First-principles data

Ti6Ga2C (space group I4/mmm), on the lattice of V6Ga2C
functional: PBEsol
density of states within about 0.2 eV of the Fermi level: 1.119 states/eV per atom

MoNb6Os (space group Pmmm)
functional: optB88-vdW
density of states within about 0.2 eV of the Fermi level: 0.664 states/eV per atom

IrPtSi2Sr2 (space group P-4m2), strained +5.4% in shear between [100] and [001]
functional: HSE06
density of states within about 0.2 eV of the Fermi level: 0.254 states/eV per atom

zinc blende cobalt mononitride, -2% (110) biaxial strain
functional: PBEsol
density of states within about 0.2 eV of the Fermi level: 0.704 states/eV per atom
mean Fermi velocity: 4.990 10⁵ m/s
energy relative to the unstrained cell: 6.514 meV/atom
mean in-plane stress, positive in tension: -5.205 GPa